Computed values

Q: What does scalar-relativistic Hartree-Fock give for the Rb + Cd system (two neutral atoms in free space) (energy: CM frame, scattering: classical, potential: repulsive part, state: lowest found) (remark: not checked against measurements)?
A: The σ_m at 100 eV is 5.09 Å², the σ_m at 300 eV is 3.15 Å², the σ_m at 1000 eV is 1.78 Å² and the σ_m at 3000 eV is 0.926 Å².

Q: What does scalar-relativistic LDA give for the Mn + Tl system (two neutral atoms in free space) (energy: CM frame, scattering: classical, potential: repulsive part, state: lowest found) (remark: not checked against measurements)?
A: The σ_m at 100 eV is 4.73 Å², the σ_m at 300 eV is 2.93 Å², the σ_m at 1000 eV is 1.63 Å² and the σ_m at 3000 eV is 0.896 Å².